First-principles data

Q: What does DFT-PBEsol give for the (010) surface of PdNiTe [Pnma] (5.6 Å film)?
A: The specific surface energy is 1.06 J/m2.

Task: estimate the DFT-PBEsol result for the point defect Va_Ca× in Ga₃ZnAg₄Ca₂ [P4̄m2] (30 atoms/cell).
Answer: density of electronic states g(E) within roughly 0.4 eV on either side of the Fermi level 0.459 states/eV per atom

Task: estimate the DFT-r2SCAN result for CuTiHf [I4mm].
Answer: atomic volume 16.8 A^3/atom

Q: What does LDA+U give for the (001) surface of Al2V2O7 [C2/c] (4.8 Å film)?
A: The ionization potential (IP) is 5.84 eV.